Computed values

- Eu1 K4 P2 S8 (space group Ibam): r2SCAN+U mean Eu spin magnetic moment including the spin polarization it induces 6.98 μB
- Co1 Hf1 Pd1 Zn1 (space group F-43m): r²SCAN mean Co spin magnetic moment including the spin polarization it induces 1.18 μB
- Ni2RuS4 (space group Imma): r²SCAN mean Ru spin magnetic moment including the spin polarization it induces 0.75 μB
- Mn1 Zn1 Zr2 (space group P4/mmm): r²SCAN mean Mn spin magnetic moment including the spin polarization it induces 1.96 μB
- Cu1 Hf3 Mn2 (space group P4/mmm): r²SCAN mean Mn spin magnetic moment including the spin polarization it induces 2.26 μB
- Cu3ZnFe4O12 (space group Im-3): r²SCAN mean Fe spin magnetic moment including the spin polarization it induces 4.27 μB
- Sc1 Y5 (space group Cmmm): r²SCAN mean Sc spin magnetic moment including the spin polarization it induces 0.72 μB
- Hf1 Li2 Mn1 S4 (space group P2/m): r²SCAN mean Mn spin magnetic moment including the spin polarization it induces 5 μB
- YMnO4 (space group I41/amd): r2SCAN+U mean Mn spin magnetic moment including the spin polarization it induces 2 μB
- Sr2GaWO6 (space group P21/c): r2SCAN+U mean W spin magnetic moment including the spin polarization it induces 1 μB
- Cl4 Gd1 H2 La1 (space group P-6m2): r2SCAN+rVV10 mean Gd spin magnetic moment including the spin polarization it induces 7 μB
- F2 Fe1 O8 P2 V1 (space group P-1): r2SCAN+U mean Fe spin magnetic moment including the spin polarization it induces 5 μB